{"formula": "YCu2Ge2", "sg": "P4/nmm", "xc": "DFT (r2SCAN)", "dNN(Cu–Ge) [Å]": 2.35, "dNN(Y–Ge) [Å]": 3.10}
{"formula": "TcOCl4", "sg": "P21/c", "xc": "r²SCAN+rVV10", "mean atoms-in-molecules (AIM) charge on Tc [e]": 2.04, "mean atoms-in-molecules (AIM) charge on O [e]": -0.54, "mean atoms-in-molecules (AIM) charge on Cl [e]": -0.38}
{"formula": "MgZr3O", "sg": "Cmcm", "xc": "DFT (r2SCAN)", "average Bader volume of Mg [Å³]": 7.3, "average Bader volume of Zr [Å³]": 24.9, "average Bader volume of O [Å³]": 10.5}
{"formula": "LaGa(PO4)2", "sg": "P-3", "xc": "r²SCAN shifted to the HSE06 gap", "no(589 nm)": 1.71, "refractive index for 589 nm light polarised parallel to the c-axis": 1.72}